Calculated properties

1. Y4GaSnN in Cmcm: r2SCAN meta-GGA mean Bader basin volume (Y) 17.2 Å³, mean Bader basin volume (Ga) 41.0 Å³, mean Bader basin volume (Sn) 45.0 Å³, mean Bader basin volume (N) 15.4 Å³
2. FeRu$_5$Ga$_6$ in Immm: r2SCAN meta-GGA mean Bader basin volume (Fe) 12.0 Å³, mean Bader basin volume (Ru) 16.6 Å³, mean Bader basin volume (Ga) 11.3 Å³
3. LaMg$_3$Zn in P2$_1$/m: r2SCAN meta-GGA mean Bader basin volume (La) 28.1 Å³, mean Bader basin volume (Mg) 18.8 Å³, mean Bader basin volume (Zn) 38.9 Å³
4. HfAg4 in I4/m: r2SCAN meta-GGA mean Bader basin volume (Hf) 14.5 Å³, mean Bader basin volume (Ag) 18.5 Å³
5. Ba$_2$MgAl$_7$ in P$\bar{4}$m2: r2SCAN meta-GGA mean Bader basin volume (Ba) 27.3 Å³, mean Bader basin volume (Mg) 8.3 Å³, mean Bader basin volume (Al) 25.8 Å³
6. MgRh6SiP3 in P-6m2: r2SCAN meta-GGA mean Bader basin volume (Mg) 5.8 Å³, mean Bader basin volume (Rh) 15.5 Å³, mean Bader basin volume (Si) 9.6 Å³, mean Bader basin volume (P) 14.3 Å³
7. Ir$_2$ZnSn$_2$ in Immm: r2SCAN meta-GGA mean Bader basin volume (Ir) 20.6 Å³, mean Bader basin volume (Zn) 12.0 Å³, mean Bader basin volume (Sn) 17.6 Å³
8. Cs3Ru2Cl9 in P63/mmc: r2SCAN+rVV10 mean Bader basin volume (Cs) 34.8 Å³, mean Bader basin volume (Ru) 12.9 Å³, mean Bader basin volume (Cl) 28.3 Å³
9. MgRu2Sn in Fm-3m: r2SCAN meta-GGA mean Bader basin volume (Mg) 5.0 Å³, mean Bader basin volume (Ru) 20.3 Å³, mean Bader basin volume (Sn) 16.6 Å³
10. ZnIn2Bi in R3m: r2SCAN+rVV10 mean Bader basin volume (Zn) 19.1 Å³, mean Bader basin volume (In) 24.9 Å³, mean Bader basin volume (Bi) 35.0 Å³
11. ThOTe in P4/nmm: r2SCAN meta-GGA mean Bader basin volume (Th) 19.9 Å³, mean Bader basin volume (O) 12.1 Å³, mean Bader basin volume (Te) 41.3 Å³
12. Sc$_2$MgGa$_2$ in P4/mbm: r2SCAN meta-GGA mean Bader basin volume (Sc) 13.0 Å³, mean Bader basin volume (Mg) 10.3 Å³, mean Bader basin volume (Ga) 31.5 Å³